[LDA] Mo₂Ni in I4/mcm: density of states within about 0.2 eV of the Fermi energy = 1.052 states/eV per atom